Nb1 Ru4 V3 (space group P4/mmm, tetragonal) | r2SCAN | field gradient Vzz (Nb): -2.69 ×10²¹ V/m² | field gradient's asymmetry (Nb): 0.00 | quadrupole coupling size (Nb): 20.8 MHz | highest NQR line (Nb): 3.47 MHz
O12 Ti1 V7 (space group P1, triclinic) | r2SCAN+U | field gradient Vzz (Ti): -1.37 ×10²¹ V/m² | field gradient's asymmetry (Ti): 0.73 | quadrupole coupling size (Ti): 8.17 MHz | highest NQR line (Ti): 1.65 MHz
DyNiSb2 (space group P4/nmm) | r2SCAN | field gradient Vzz (Ni): 1.13 ×10²¹ V/m² | field gradient's asymmetry (Ni): 0.00 | quadrupole coupling size (Ni): 4.44 MHz | highest NQR line (Ni): 2.22 MHz
Ni1 Rh1 Sc4 (space group C2/c, monoclinic) | r2SCAN | field gradient Vzz (Ni): 0.79 ×10²¹ V/m² | field gradient's asymmetry (Ni): 0.69 | quadrupole coupling size (Ni): 3.09 MHz | highest NQR line (Ni): 1.67 MHz | field gradient Vzz (Rh): 6.96 ×10²¹ V/m² | field gradient's asymmetry (Rh): 0.37
Zr3NiAl2C (space group Fd-3m) | r2SCAN | field gradient Vzz (Zr): -11.1 ×10²¹ V/m² | field gradient's asymmetry (Zr): 0.28 | quadrupole coupling size (Zr): 47.0 MHz | highest NQR line (Zr): 13.9 MHz | field gradient Vzz (Ni): -0.35 ×10²¹ V/m² | field gradient's asymmetry (Ni): 0.00
C3H7O5P (space group P21/c, monoclinic) | r2SCAN+rVV10 | field gradient Vzz (P): -4.79 ×10²¹ V/m² | field gradient's asymmetry (P): 0.56
As1 Ba4 Bi1 I2 (space group P2/m, monoclinic) | r2SCAN+rVV10 | field gradient Vzz (Bi): 11.5 ×10²¹ V/m² | field gradient's asymmetry (Bi): 0.35 | quadrupole coupling size (Bi): 117 MHz | highest NQR line (Bi): 19.3 MHz | field gradient Vzz (As): 3.00 ×10²¹ V/m² | field gradient's asymmetry (As): 0.48
F9 Li4 Zn2 (space group P-3c1, trigonal) | r2SCAN | field gradient Vzz (Zn): 0.71 ×10²¹ V/m² | field gradient's asymmetry (Zn): 0.00 | quadrupole coupling size (Zn): 2.08 MHz | highest NQR line (Zn): 0.624 MHz
Ac1 Cs1 Se4 Si1 (space group P21/m, monoclinic) | r2SCAN+rVV10 | field gradient Vzz (Cs): 5.42 ×10²¹ V/m² | field gradient's asymmetry (Cs): 0.72 | quadrupole coupling size (Cs): 0.450 MHz | highest NQR line (Cs): 0.091 MHz | field gradient Vzz (Ac): -18.2 ×10²¹ V/m² | field gradient's asymmetry (Ac): 0.68
LaYGeCl2 (space group P3m1) | r2SCAN+rVV10 | field gradient Vzz (Ge): -0.77 ×10²¹ V/m² | field gradient's asymmetry (Ge): 0.00 | quadrupole coupling size (Ge): 3.66 MHz | highest NQR line (Ge): 0.609 MHz
Cs3 O6 Os1 Rb2 (space group C2/m, monoclinic) | r2SCAN | field gradient Vzz (Rb): 10.3 ×10²¹ V/m² | field gradient's asymmetry (Rb): 0.10 | quadrupole coupling size (Rb): 33.2 MHz | highest NQR line (Rb): 16.6 MHz
I2 Pd1 Se1 (space group P-1, triclinic) | r2SCAN+rVV10 | field gradient Vzz (Se): 34.8 ×10²¹ V/m² | field gradient's asymmetry (Se): 0.09
Ag1 F2 O2 Sr2 (space group I4/mmm, tetragonal) | r2SCAN | field gradient Vzz (O): 15.2 ×10²¹ V/m² | field gradient's asymmetry (O): 0.10 | quadrupole coupling size (O): 9.40 MHz | highest NQR line (O): 2.81 MHz | field gradient Vzz (F): -0.17 ×10²¹ V/m² | field gradient's asymmetry (F): 0.00
Ca1 Ce2 K3 O6 (space group C2/m, monoclinic) | r2SCAN+U | field gradient Vzz (Ca): 2.89 ×10²¹ V/m² | field gradient's asymmetry (Ca): 0.04 | quadrupole coupling size (Ca): 2.85 MHz | highest NQR line (Ca): 0.610 MHz
Ag1 Br1 S1 Sr1 (space group R-3m, rhombohedral) | r2SCAN+rVV10 | field gradient Vzz (S): 0.27 ×10²¹ V/m² | field gradient's asymmetry (S): 0.00 | quadrupole coupling size (S): 0.456 MHz | highest NQR line (S): 0.228 MHz | field gradient Vzz (Br): 0.058 ×10²¹ V/m² | field gradient's asymmetry (Br): 0.00
Al1 K1 P2 S7 (space group C2, monoclinic) | r2SCAN | field gradient Vzz (K): 1.34 ×10²¹ V/m² | field gradient's asymmetry (K): 0.53 | quadrupole coupling size (K): 1.96 MHz | highest NQR line (K): 1.02 MHz | field gradient Vzz (Al): -0.72 ×10²¹ V/m² | field gradient's asymmetry (Al): 0.33